Simulation summary

Task: estimate the PET-OMAD-S (machine-learned potential) result for KNbS<sub>2</sub> (space group P6<sub>3</sub>/mmc).
Answer: C<sub>44</sub> 43.95 GPa, ν<sub>H</sub> 0.272, v<sub>L</sub> (polycrystal) 5.550 km s⁻¹, transverse acoustic velocity v<sub>T</sub> in polycrystalline form 3.108 km s⁻¹ and Debye temperature from elastic wave velocities 382.5 K

Q: What does PBEsol give for antifluorite Li<sub>2</sub>S?
A: The C<sub>44</sub> is 34.18 GPa, the ν<sub>H</sub> is 0.184, the v<sub>L</sub> (polycrystal) is 7.176 km s⁻¹, the transverse acoustic velocity v<sub>T</sub> in polycrystalline form is 4.464 km s⁻¹ and the Debye temperature from elastic wave velocities is 593.0 K.